PET-OMat-S (machine-learned potential) predicts that ScMoC2 (P63/mmc) (remark: without LO-TO splitting) has a top zone-centre optical mode of 645 1/cm.
SevenNet-l3i5 (machine-learned potential) predicts that EuAl₄ (I4/mmm) has a mean atomic volume of 21.4 Å^3/atom.